DFT results

Within vdW-DF-C09, HfMoSe₄ (space group No. 164) is found to have a DOS near EF (about ±0.4 eV) of 0.191 states/eV per atom.